Simulation summary

DFT-r2SCAN run on Al2 Cu2 Ni1 Pt1 Ti2 (P-4m2) finished: average DOS within approximately ±0.4 eV of the Fermi level = 0.448 states/eV per atom